Simulation summary

Ti2HfPb3O9 (Pmm2, #25) | PBEsol (remark: doubtful) | c 4.229 Å
MnLa2N2Cl2 (I4/mmm, #139) | MACE-MPA-0 (machine-learned potential) (remark: doubtful: it relaxed to a cell whose proportions differ from the given one's by over 8%) | volume 19.5 Å^3/atom
WSSe (P-3m1), +2.4% uniaxial strain along [1-100] | GFN1-xTB (tight binding) | lowest q = 0 optical phonon frequency ν_opt (minus sign if imaginary) 21.77 cm⁻¹
ordered Ta0.25Nb0.75C (R-3m, #166) | r2SCAN | volume 11.2 Å^3/atom